First-principles data

According to r2SCAN, CsHSeO4 (space group P21/c) has a me* of 0.61 m₀.
According to r2SCAN, Zr6AuSb2 (space group P-62m) has a cell volume per atom of 22.3 Å³ per atom.